amorphous Sn19.2Ga9In8O63.8 was studied in r2SCAN with HSE06's shift (remark: a learned potential made the glass), where its n at 633 nm equals 2.054.
amorphous In16.9Sn12Ga8.6O62.4 was studied in r2SCAN with HSE06's shift (remark: a learned potential made the glass), where its n at 633 nm equals 2.058.
Within r2SCAN with HSE06's shift, amorphous In38Al2O60 (remark: a learned potential made the glass) is found to have a n at 633 nm of 2.140.
Within r2SCAN with HSE06's shift, amorphous In19Ga13.2Sn6.6O61.3 (remark: a learned potential made the glass) is found to have a n at 633 nm of 2.049.